First-principles data

crystal & case & functional & remark & result \\
\hline
an N vacancy with added H near the interface of Si3N4 on the polar faces of GaN & 1.2 Å into the amorphous Si3N4 from interface 1, the Ga face, (0001), of GaN against Si3N4 & HISS & one site in one model; the passivant doesn't stay bonded at the defect; the same calculation in HSE06 missed its lab check & thermodynamic charge-state transition energy (+2/0) from the valence band top of GaN 2.46 eV \\
missing O atom near the interface of an Al2SiO5 film on GaN(0001) & Al2SiO5/GaN interface #1 (Ga-polar, (0001)), 2.6 Å on the amorphous Al2SiO5 side, bonded to 2 Si & DFT-HSE06 & one site in one model; a metastable level; includes a wider rearrangement of the stack; not converged with the cell's size; a lower structure may be missing; this method missed its lab check & thermodynamic charge-state transition energy (+2/+1) from the valence band top of GaN 2.61 eV; distance below the GaN CBM of the Fermi level at which charge states +2 and +1 have equal formation energy 0.60 eV; E(+2/+1) − EV, with EV of amorphous Al2SiO5 3.44 eV; thermodynamic transition level (+2/+1), energy below the conduction band minimum of amorphous Al2SiO5 2.28 eV \\
V_N–H pair near the SiO2/GaN heterointerface on the polar faces & N-face GaN(000-1)/SiO2, interface no. 2, 5.9 Å on the GaN side & DFT-r2SCAN & one site in one model; one charge is only metastable; the passivant doesn't stay bonded at the defect; an unsure charge correction; its depth differs with its charge; the same calculation in HSE06 missed its lab check & thermodynamic charge-state transition energy (+4/+2) from the valence band top of GaN -0.31 eV; thermodynamic charge-state transition energy (+3/+2) from the valence band top of GaN -0.78 eV \\